Within DFT (LDA), C18Cl12 [C2/c] (remark: doubtful: it includes the strain energy of another functional's geometry) is found to have a formation energy from the elements of -0.01 eV atom⁻¹.
AgAl2Te4 [P-42m] was studied in MACE-MPA-0 (machine-learned potential), where its formation energy from the elements equals -0.35 eV atom⁻¹.
Within r²SCAN+D3(BJ), Ba$_3$Sr$_3$Zn$_2$CdSn$_3$ [#44] is found to have a formation energy from the elements of -0.56 eV atom⁻¹.
Within TPSS, Hf4PdPtNi2Si4 [Pm] (remark: doubtful: it includes the strain energy of another functional's geometry) is found to have a formation energy from the elements of -0.77 eV atom⁻¹.
Within hybrid DFT (HSE06), Rb2PbCl4 [C2/m] (remark: doubtful: it relaxed to a cell whose proportions differ from the given one's by over 8%) is found to have a formation energy from the elements of -1.70 eV atom⁻¹.
Y3Pt2Ni3 [P-62m] was studied in SevenNet-0 (machine-learned potential), where its formation energy from the elements equals -0.74 eV atom⁻¹.
BeCu2PbSe4 [Ama2] was studied in hybrid DFT (HSE06) (remark: doubtful: it includes the strain energy of another functional's geometry), where its formation energy from the elements equals -0.40 eV atom⁻¹.
Within SevenNet-0 (machine-learned potential), ordered Cd$_{0.25}$Hg$_{0.5}$Zn$_{0.25}$S [#40] is found to have a formation energy from the elements of -0.40 eV atom⁻¹.
Ta4MoIr3 [I4/mmm] was studied in AM05 (remark: doubtful: it includes the strain energy of another functional's geometry), where its formation energy from the elements equals -0.33 eV atom⁻¹.
Within hybrid DFT (HSE06), MgGe$_2$ [#166] is found to have a formation energy from the elements of -0.02 eV atom⁻¹.
ordered Hf$_{0.5}$Zr$_{0.5}$Si$_2$C$_3$ [#8] was studied in DFT (r2SCAN), where its formation energy from the elements equals -0.20 eV atom⁻¹.
BaAgAsO$_4$ [#112] was studied in DFT (PBEsol), where its formation energy from the elements equals -1.55 eV atom⁻¹.
Within PET-OMat-S (machine-learned potential), BiSbAs$_2$ [#160] (remark: doubtful: it includes the strain energy of another functional's geometry) is found to have a formation energy from the elements of 0.03 eV atom⁻¹.
ordered IrGa$_{0.2}$Al$_{0.8}$ [#123] was studied in DFT (r2SCAN), where its formation energy from the elements equals -0.91 eV atom⁻¹.
FeB-type hafnium monosilicide was studied in PET-OMat-S (machine-learned potential), where its formation energy from the elements equals -0.81 eV atom⁻¹. In the lab, it shows a formation enthalpy of -34 kcal/mol (298 K, listed as formation energy).
HfW$_2$Se$_8$ [#164] was studied in r²SCAN+D3(BJ), where its formation energy from the elements equals -0.33 eV atom⁻¹.